Simulation summary

| formula | symmetry | case | method | remark | formation enthalpy [eV] |
|---|---|---|---|---|---|
| BiZr | P213 | neutral missing Zr atom (v_Zr), 32-atom cell, Zr-rich | r2SCAN | - | 1.95 |
| Ge7Si3C4 | Cm | neutral missing Ge atom (v_Ge) (site 3 of 7), 42-atom cell, from the pure elements | LDA | doubtful: it includes the strain energy of another functional's geometry | 2.77 |
| InNiIrSc | F-43m | neutral Sc on the Ir site (Sc_Ir), 32-atom cell, from the pure elements | rMS-RPBEl | doubtful: it includes the strain energy of another functional's geometry | 1.96 |
| Pd6YCa | P4/mmm | neutral missing Ca atom (v_Ca), 32-atom cell, from the pure elements | MACE-MPA-0 (machine-learned potential) | - | 3.63 |
| Pd9FeMg2 | P4/mmm | neutral Mg on the Pd site (Mg_Pd) (site 3 of 4), 48-atom cell, from the pure elements | BEEF-vdW | doubtful: it includes the strain energy of another functional's geometry | -0.82 |
| Al6CuNi4Pt | P4mm | neutral missing Ni atom (v_Ni) (site 2 of 4), 24-atom cell, from the pure elements | vdW-DF2 | doubtful: it includes the strain energy of another functional's geometry | 0.90 |
| AlIn3N4 | Pmn21 | neutral missing N atom (v_N) (site 2 of 4), 32-atom cell, from the pure elements | r2SCAN+D4 | - | 2.80 |
| Hg3Cd4S6Se | R3m | neutral missing S atom (v_S) (site 6 of 6), 42-atom cell, from the pure elements | r2SCAN+D3(BJ) | - | 2.17 |
| Y8NSe3S3 | R-3m | neutral Y self-interstitial (Y_i), 30-atom cell, from the pure elements | PET-OMat-S (machine-learned potential) | - | 2.81 |
| Pt5PdZn2 | Pbam | neutral Zn-on-Pt antisite (site 3 of 3), 32-atom cell, from the pure elements | r2SCAN+SOC | - | -0.73 |
| Ga3InAs4 | P3m1 | neutral missing Ga atom (v_Ga) (site 2 of 3), 32-atom cell, from the pure elements | HSE06 | doubtful: it includes the strain energy of another functional's geometry | 4.18 |
| FeGe2 | P42/mnm | neutral missing Ge atom (v_Ge), 24-atom cell, Ge-rich | AM05 | doubtful: it includes the strain energy of another functional's geometry | 2.94 |
| GaSnNaF6 | P312 | neutral missing F atom (v_F), 27-atom cell, from the pure elements | r2SCAN | - | 5.48 |
| Bi4Sb2SeTe8 | P3m1 | neutral Se on the Te site (Se_Te) (site 6 of 8), 45-atom cell, from the pure elements | r2SCAN+D3(BJ) | - | -0.21 |
| CrMo3 | Pm-3n | neutral Mo on the Cr site (Mo_Cr), 32-atom cell, Mo-rich | r2SCAN | - | 0.57 |
| Zr2VCo3 | R-3m | neutral V vacancy, 24-atom cell, from the pure elements | LDA | doubtful: it includes the strain energy of another functional's geometry | 2.48 |
| Zr6GeSb2 | P31m | neutral Zr on the Sb site (Zr_Sb), 27-atom cell, from the pure elements | r2SCAN | - | 3.96 |
| Sb8Se3 | C2/m | neutral missing Sb atom (v_Sb) (site 3 of 4), 44-atom cell, Se-rich | PET-OMat-S (machine-learned potential) | doubtful: it includes the strain energy of another functional's geometry | -0.10 |
| Ru6MgAs4 | P-6m2 | neutral Mg on the Ru site (Mg_Ru) (4-fold site), 33-atom cell, from the pure elements | PET-OMAD-S (machine-learned potential) | - | -0.07 |
| La3N2S | P-3m1 | neutral missing S atom (v_S), 24-atom cell, from the pure elements | SevenNet-0 (machine-learned potential) | - | 4.24 |
| PdSrTe | P-6m2 | neutral missing Sr atom (v_Sr) (site 1 of 2), 36-atom cell, from the pure elements | r2SCAN | - | 3.36 |
| Pt3CoZr2Si4 | P-4m2 | neutral missing Zr atom (v_Zr), 40-atom cell, from the pure elements | AM05 | doubtful: it includes the strain energy of another functional's geometry | 4.31 |
| Y6In2NO | Fm-3m | neutral In vacancy, 40-atom cell, from the pure elements | PBEsol | - | 4.09 |
| In5AgS4Se4 | P-42m | neutral missing In atom (v_In) (next to 4 S), 28-atom cell, from the pure elements | r2SCAN+D3(BJ)-ATM | - | 4.30 |
| La2H2Cl3I | P3m1 | neutral La self-interstitial (La_i), 32-atom cell, from the pure elements | rVV10 | doubtful: the cells may differ in a second way, such as a distortion that only some of them made, so their differences needn't come from the stated change | 1.41 |
| cubic spinel Cr2CuO4 | - | neutral Cu on the Cr site (Cu_Cr), 28-atom cell, from the pure elements | PBEsol | doubtful | 3.09 |
| SnGe4S2Te3 | Cm | neutral missing Te atom (v_Te) (site 3 of 3), 30-atom cell, from the pure elements | PBEsol | - | 2.01 |
| Mn3Ti | P3m1 | neutral missing Mn atom (v_Mn) (site 1 of 5), 36-atom cell, Mn-rich | PBEsol | - | 3.12 |
| Pt3S4Te2 | C2/m | neutral S vacancy, 27-atom cell, from the pure elements | optB88-vdW | - | 2.28 |
| Ti3Au2In | P4/mmm | neutral In interstitial, 24-atom cell, from the pure elements | r2SCAN | doubtful: two programs disagree under PBEsol | 3.58 |
| TiTe2 | R-3m | neutral missing Ti atom (v_Ti), 36-atom cell, Ti-rich | LDA | doubtful: it includes the strain energy of another functional's geometry | 3.79 |
| LiTiNO | Pmmn | neutral Li vacancy, 32-atom cell, from the pure elements | PBEsol | - | 3.79 |